1. In1 Ir1 Y4 in F-43m: DFT (r2SCAN) field gradient Vzz (In) 11.8 ×10²¹ V/m², field gradient's asymmetry (In) 0.00, quadrupole coupling size (In) 220 MHz, highest NQR line (In) 36.7 MHz
2. RbBaZnF6 in Imma: DFT (r2SCAN) field gradient Vzz (Rb) -6.82 ×10²¹ V/m², field gradient's asymmetry (Rb) 0.30, quadrupole coupling size (Rb) 22.0 MHz, highest NQR line (Rb) 11.2 MHz, field gradient Vzz (Ba) -10.4 ×10²¹ V/m², field gradient's asymmetry (Ba) 0.01
3. In2 Nb1 Ti1 in P4/mmm: DFT (r2SCAN) field gradient Vzz (Ti) 3.85 ×10²¹ V/m², field gradient's asymmetry (Ti) 0.00, quadrupole coupling size (Ti) 23.0 MHz, highest NQR line (Ti) 4.93 MHz, field gradient Vzz (Nb) 5.13 ×10²¹ V/m², field gradient's asymmetry (Nb) 0.00
4. Hf10 Sb4 Sn1 V1 in I422: DFT (r2SCAN) field gradient Vzz (V) 3.16 ×10²¹ V/m², field gradient's asymmetry (V) 0.02, quadrupole coupling size (V) 3.98 MHz, highest NQR line (V) 0.852 MHz, field gradient Vzz (Sn) -5.38 ×10²¹ V/m², field gradient's asymmetry (Sn) 0.01
5. Na3Sc3TeSe8 in R-3m: r2SCAN+rVV10 field gradient Vzz (Na) -0.179 ×10²¹ V/m², field gradient's asymmetry (Na) 0.42, quadrupole coupling size (Na) 0.451 MHz, highest NQR line (Na) 0.232 MHz, field gradient Vzz (Sc) 0.164 ×10²¹ V/m², field gradient's asymmetry (Sc) 0.50
6. C2 Li1 Lu1 O6 in R-3: DFT (r2SCAN) field gradient Vzz (Li) -0.043 ×10²¹ V/m², field gradient's asymmetry (Li) 0.00, quadrupole coupling size (Li) 0.042 MHz, highest NQR line (Li) 0.021 MHz, field gradient Vzz (Lu) -8.37 ×10²¹ V/m², field gradient's asymmetry (Lu) 0.00
7. I4 O12 Pd1 Ra1 in P1: DFT (r2SCAN) field gradient Vzz (Ra) 23.6 ×10²¹ V/m², field gradient's asymmetry (Ra) 0.97
8. Cr2 O6 Sn1 Zn1 in R3: r2SCAN+U field gradient Vzz (Zn) 4.81 ×10²¹ V/m², field gradient's asymmetry (Zn) 0.00, quadrupole coupling size (Zn) 14.2 MHz, highest NQR line (Zn) 4.25 MHz, field gradient Vzz (Sn) 6.28 ×10²¹ V/m², field gradient's asymmetry (Sn) 0.00